Simulation summary

Compound & Space group & Method & Result \\
\hline
HfZr2VSe8 & P2/m & rev-vdW-DF2 & magnetic moment per atom 0.10 μB/atom \\
CsPbH & P21/m & HSE03 & theoretical bandgap energy 0.54 eV \\